First-principles data

fcc Rh (110), 8.0 Å thick film
functional: PBE
DOS within ~0.2 eV of E_F: 1.626 states/eV per atom

ordered PdSn0.5Ge0.5 in Pmn2_1
functional: PBE
DOS within ~0.2 eV of E_F: 0.234 states/eV per atom

AlB2-type ThAl2 (11-20), 4.4 Å thick film
functional: BLYP
DOS within ~0.2 eV of E_F: 1.433 states/eV per atom

AuCu2Sn3 (100) in C2/m, 10.9 Å thick film
functional: LDA
DOS within ~0.2 eV of E_F: 0.425 states/eV per atom

WMo2 in I4/mmm
functional: LDA
DOS within ~0.2 eV of E_F: 0.567 states/eV per atom
average band velocity magnitude at E_F: 7.279 10⁵ m/s

ordered Hf0.75Zr0.25N (11-20) in R-3m, 4.8 Å thick film
functional: LDA
DOS within ~0.2 eV of E_F: 0.677 states/eV per atom

ordered Sn0.5Ge0.25Si0.25 (010) in Cm, 8.3 Å thick film
functional: rSCAN
remark: doubtful
DOS within ~0.2 eV of E_F: 0.448 states/eV per atom

ordered Hf0.5Zr0.5N in I4_1/amd
functional: PBEsol
DOS within ~0.2 eV of E_F: 0.310 states/eV per atom